Calculated properties

C24H32O5 [P1] | r2SCAN+rVV10 | C 2p PDOS per atom integrated over occupied states 2.8 | band center ε_2p − E_VBM of occupied C states -4.83 eV | H 1s PDOS per atom integrated over occupied states 0.7 | band center ε_1s − E_VBM of occupied H states -5.23 eV | O 2p PDOS per atom integrated over occupied states 4.5 | band center ε_2p − E_VBM of occupied O states -3.89 eV